{"formula": "water-induced Hf–O bond scission in aqueous Hf(OH)₃-OHf(OH)₃ (a molecular model of HfO₂)", "case": "2 further explicit waters, in pure water, hydrolysis", "xc": "LC-ωPBE-D3(BJ)/SMD//B3LYP-D4", "remark": "this method missed its lab check; the metal has fewer neighbors than in many solids, so may react far more easily than its film; the metal may hold too few waters; ωB97M-V's barriers on metals are below measured ones; forms with a further bridge, which can be much lower, were left out", "maximum Gibbs energy rise from the reactants or any minimum to a later transition state at 25 °C [kJ/mol]": 51.6, "log10 of the reaction rate per bond in 1/s from the Eyring equation for pure water at 25 °C": 3.8}
{"formula": "HfO₂/SiO₂ gate stack on Si(001)", "case": "O atom (bonded to 1 Si at 1.60 Å and 1 Hf at 1.97 Å with an angle of 128°; 2.3 Å from the defect's centre; at the SiO2/HfO2 interface nearest the channel's upper face) at an O vacancy (charge 0; 0.1 Å into the amorphous SiO2 from the SiO2/HfO2 interface nearest the channel's upper face) in a stack", "xc": "HSE06 ΔSCF", "remark": "atoms' shifts narrowly missed their lab check; one small model of the interface", "O 1s binding energy shift with respect to the average peak position within the amorphous SiO₂ on top of the channel without the defect [eV]": -1.89}
{"formula": "trivalent Si center back-bonded to two Si atoms and one O atom near the Si(001)/HfO₂ interface", "case": "0.6 Å into the Si from interface 2, the lower (001) face of Si against HfO2, total charge 0, reaction: Si• + H2O → Si-OH + H", "xc": "RPBE", "remark": "one path at one site in one model; the released atom ends up bonded, not free; the start was held apart, and is no minimum; the path dips below its start; not checked against measurements", "reaction energy [eV]": -0.57}
{"formula": "initially bare Cu(111), then modified (added I: 6.1 per nm²)", "case": "recoil ejection of CuI from the surface, kick along the outward normal to the group CuI as a whole with ligands that it shared with its neighbours, which has 9 Cu-Cu and 2 I-Cu bonds to the surface and whose Cu lies 2.22 Å below the highest atom, 0.66 nm² cell at 0 K, one trajectory after a recoil of 5.973 eV", "xc": "r2SCAN molecular dynamics", "CuI displacement along the outward normal at t = 23.03 fs [Å]": 0.560, "CuI displacement along the outward normal at t = 46.46 fs [Å]": 1.08, "CuI displacement along the outward normal at t = 66.68 fs [Å]": 1.51, "CuI displacement along the outward normal at t = 92.21 fs [Å]": 2.00, "CuI displacement along the outward normal at t = 125.94 fs [Å]": 2.59, "CuI displacement along the outward normal at t = 153.1 fs [Å]": 3.01}
{"formula": "InN in the P63mc structure containing 4.5×10²⁰ tin impurities per cubic centimeter on 1.39% of the indium lattice positions", "case": "periodic array of neutral dopants, at the undoped r2SCAN lattice, no spin-orbit coupling", "xc": "r2SCAN", "remark": "not checked against measurements", "ratio of doped to pristine band group velocity at the Fermi level, with supercell folding corrected for": 1, "spectral weight of the unfolded band at the Fermi surface [%]": 99, "projection of the band onto Sn atoms at the Fermi surface [%]": 0.7, "pre-doping band weight on the replaced atom at EF [%]": 0.6}
{"formula": "CH₃ loss from Al(CH₃)₃* to give Al(CH₃)₂* and CH₃* on Mo(321) with a pre-existing adlayer of 7.2 CH₃ per nm²", "case": "1.11 nm² cell", "xc": "rev-vdW-DF2", "remark": "this method missed its lab check on clean surfaces' barriers; the saddle has no imaginary mode on a rigid slab; the layer rearranges into a higher form than its reference, and a lower one may exist; the search may have missed a lower arrangement of the layer", "Ea,app (from the gas-phase reactant) [eV]": 0.17}
{"formula": "alpha-quartz SiO2", "sg": "P3221", "case": "As on Si's site next to Hf on Si's site, charge 0, spin 1/2, about C1 symmetry, nucleus: O with 1 Si at 1.63 Å, 1 As at 1.86 Å and 1 Hf at 2.84 Å, 1.86 Å from the atom with the most spin", "xc": "HSE06", "remark": "this charge is never the stable one", "smallest-magnitude principal value of the ¹⁷O hyperfine tensor [MHz]": -85.6, "¹⁷O HFC principal value Aii (second largest in magnitude) [MHz]": -86.0, "largest-magnitude principal value of the ¹⁷O hyperfine tensor [MHz]": -202, "core-polarization contribution to the ¹⁷O isotropic hyperfine coupling constant [MHz]": 31.0}
{"formula": "bare monoclinic ZrO₂(-111) substrate", "case": "ordered monolayer of the carboxylic acid C12H25NO2 (R-COOH → RCOO* + H*, R = 11-aminoundecyl, H* on a surface anion), 2.25 molecules per nm², 1 per cell", "xc": "rev-vdW-DF2", "N_gauche in the tails [per cell]": 0, "average number of bonds between adsorbate and surface, Nb [per molecule]": 2, "average length of the bonds between the molecule's oxygen and surface zirconium [Å]": 2.25}
{"formula": "1.3×10²¹ cm⁻³ Mg-doped SiC (polytype 4H, P63mc, Si-site dopant fraction 2.78%)", "case": "periodic array of neutral dopants, site beside 4 C (quasi-cubic), at the undoped r2SCAN lattice, site symmetry 3m, no spin-orbit coupling", "xc": "r2SCAN", "remark": "not checked against measurements; another form is close in energy, and other methods may prefer it; the valence band edge is ill-defined", "energy of the lowest minority-spin VBM-derived level relative to the undoped VBM [eV]": -0.122, "minority-spin spectral weight of the lowest VBM sublevel [%]": 74, "shift of the second-lowest minority-spin VBM-derived level upon doping [eV]": 0.744, "spectral weight of the second-lowest-energy component of the split valence band maximum in the minority-spin channel [%]": 23}
{"formula": "zinc-blende InP", "case": "antisite indium on the phosphorus sublattice, in its lowest form at each charge", "xc": "HSE06", "minimum eigenvalue of the elastic dipole tensor P(q = -1), electron chemical potential at the VBM (positive for a defect that expands the host) [eV]": 4.6, "middle of the three eigenvalues of the elastic dipole P, charge state q = -1, Fermi level pinned at the VBM, P > 0 for expansion [eV]": 10.6, "largest principal elastic dipole component, q = -1, Fermi level referenced to and set at the VBM (positive sign for lattice dilation) [eV]": 10.6}
{"formula": "cubic BN", "sg": "F-43m, no. 216", "case": "lattice B atom given an initial recoil energy, bonded to 4 N, 184-atom cell at 0 K, kicked about 3° off [-1-1-1], 68° from pointing at a bonded neighbour, on a line that passes 0.2 Å from the N atom 4.7 Å ahead, one trajectory after a recoil of 61.6 eV", "xc": "r2SCAN molecular dynamics", "distance of the primary knock-on atom (PKA) from its initial position at 22.57 fs [Å]": 3.61, "distance of the primary knock-on atom (PKA) from its initial position at 34.05 fs [Å]": 3.19, "distance of the primary knock-on atom (PKA) from its initial position at 50.86 fs [Å]": 2.53, "distance of the primary knock-on atom (PKA) from its initial position at 75.93 fs [Å]": 0.25, "distance of the primary knock-on atom (PKA) from its initial position at 114.8 fs [Å]": 0.79, "distance of the primary knock-on atom (PKA) from its initial position at 172.29 fs [Å]": 0.23}
{"formula": "the gas-phase dissociative electron attachment e⁻ + ScCl2(NEt2) → ScCl(NEt2)⁻ (rearranged) + Cl", "xc": "ωB97M-V//ωB97X-D3(BJ)", "remark": "not checked against measurements", "thermochemical threshold Eth(0 K) [eV]": 4.46}
{"formula": "GaAl3P4", "sg": "P-43m", "case": "interstitial Pd, an ordered alloy, with the pure elements as reservoirs", "xc": "HSE06", "remark": "a lower state may be missing; a hybrid suits this metal reservoir poorly; not checked against measurements", "midgap formation energy [eV]": 0.48, "most stable charge state with the Fermi level at midgap [e]": 0.00, "defect formation energy at the valence band maximum (q = +1) [eV]": 0.44, "defect formation energy at the valence band maximum (q = 0) [eV]": 0.48}
{"formula": "amorphous Ga-Zn oxide (Ga:Zn = 5:1)", "case": "O atom (neighbours Ga at 1.89 Å (which has 3 O), Ga at 1.98 Å (5 O), Ga at 2.06 Å (5 O); 3.02 Å from the defect) at an O vacancy (charge 0; the missing O was bonded to 3 Ga and 1 Zn; nearest metals Ga at 1.4 Å, Ga at 1.8 Å, Zn at 2.6 Å, Ga at 2.8 Å and Ga at 3.5 Å)", "xc": "LAK ΔSCF on r2SCAN geometries", "remark": "not checked against measurements; a learned potential made the glass; includes a lasting rearrangement of the glass", "O 1s XPS binding energy shift vs. the mean over O atoms in the defect-free film [eV]": -1.20}
{"formula": "Ni3Si", "sg": "Pm-3m", "case": "Ar trapped at a vacancy of Si, Ar next to 12 Ni, including the vacancy's formation, Ar taken from Ar gas, removed Si referred to the pure element", "xc": "RPBE on rescaled r2SCAN geometries", "remark": "not checked against measurements", "energy of solution ΔE_sol (ZPE not included) [eV]": 8.74, "solution energy including r2SCAN zero-point energy [eV]": 8.77}
{"formula": "4H-SiC(0001), with one OH on each top Si atom", "case": "ordered monolayer of the silanetriol C11H26O3Si (O-H* + R-Si(OH)3 → O-Si(OH)2R* + H2O, R = undecyl), 4.88 molecules per nm², 2 per cell", "xc": "rev-vdW-DF2", "remark": "this kind of calculation missed its lab check; on the hexagonally stacked one of this polytype's two terraces; the silanes aren't cross-linked", "adlayer thickness from the outermost atom of the uncoated surface to that of the adsorbates, disregarding hydrogen [Å]": 13.8}
{"formula": "Zr(CH3C(CH2)CH3)Cp2Cl adsorbed on Al-terminated D023-ZrAl3(110)", "xc": "r2SCAN+rVV10//rev-vdW-DF2", "remark": "the same calculation in rev-vdW-DF2 missed its lab check", "formation energy w.r.t. Zr(s) + CH₄(g) + HCl(g) + H₂(g) [eV]": 11.36}
{"formula": "ZrSSe on HfSe₂ with the S plane at the interface (S-Zr-Se upward), sliding from AbC AcB to AbC BaC stacking", "case": "sites lettered from the bottom, anions in capitals, strained to a common lattice", "xc": "optB86b-vdW", "remark": "not checked against measurements", "cell parameter a [Å]": 3.718, "Δ(V_vac,top − V_vac,bottom) [mV]": -96.7, "out-of-plane 2D switchable polarisation (magnitude of ΔPz/2) [pC/m]": 0.428}
{"formula": "V_O near the orthorhombic HfO₂(100)/amorphous SiO₂ interface", "case": "5.0 Å into the amorphous SiO2 from interface 1, total charge 0, reaction: Si-Si + H2O → Si-OH + H-Si", "xc": "r2SCAN", "remark": "one path at one site in one model; may include a change elsewhere in the stack; the products have a lower arrangement; the start differs between HSE06 and r2SCAN; not checked against measurements", "reaction energy [eV]": -1.26}
{"formula": "amorphous Ga-Zn oxide (Ga:Zn = 2:1)", "case": "O atom (bonded to 2 Ga and 2 Zn; 3.70 Å from the defect) at an O vacancy holding one H (charge -1; as H on metal; the missing O was bonded to 2 Ga and 1 Zn; nearest metals Ga at 1.6 Å, Zn at 1.8 Å, Ga at 3.1 Å, Zn at 3.4 Å and Ga at 3.5 Å)", "xc": "r2SCAN", "remark": "such values missed their lab check; a learned potential made the glass; metals trap two of the electrons", "¹⁷O NMR quadrupolar coupling parameter C_Q [MHz]": -2.53, "asymmetry parameter η of the electric field gradient tensor": 0.82}
{"formula": "pristine (0001) facet of hexagonal-phase La₂O₃", "case": "F atom (in F4S; bonded to S, and to La of the surface; F-S 1.85 Å, F-surface La 2.73 Å) of reacted SF6 (split into F4S (on La) and 2 × F (on La)), coverage 0.83 per nm²", "xc": "r2SCAN ΔSCF on r2SCAN+rVV10 geometries", "remark": "not checked against measurements; other products may be lower", "initial-state component of the F 1s binding energy shift with respect to F bound to S in gaseous SF₆ [eV]": -2.56}
{"formula": "amorphous phase of In-Ga-Zn-O with 2:3:1 cation stoichiometry", "case": "O atom (bonded to 2 In, 1 Ga and 1 Zn at 1.90 to 2.40 Å), defect-free, quenched sample 8", "xc": "r2SCAN with semicore states", "remark": "such values missed their lab check; a learned potential made the glass", "¹⁷O NMR quadrupolar coupling parameter C_Q [MHz]": 3.86}
{"formula": "single Au adatom at a close-packed step on vicinal Al(100)", "xc": "transition-state theory on r2SCAN+rVV10", "remark": "this method missed its lab check on barriers", "downhill hop rate across the step edge, per path, 25 °C [s⁻¹]": 0.0076, "downhill hop rate across the step edge, per path, 100 °C [s⁻¹]": 6.4, "downhill hop rate across the step edge, per path, 250 °C [s⁻¹]": 14000, "downhill hop rate across the step edge, per path, 400 °C [s⁻¹]": 990000}
{"formula": "CH3 adsorbed on Al-terminated Al3Ta(110) precovered with 5.7 I per nm²", "case": "1.4 nm² cell", "xc": "RPBE//rev-vdW-DF2", "remark": "the same calculation in rev-vdW-DF2 missed its lab check on clean surfaces; the layer rearranges into a higher form than its reference, and a lower one may exist", "energy of adsorption (negative = exothermic) [eV]": -0.98, "adsorption energy penalty vs. the clean surface (positive = weaker binding) [eV]": 0.82}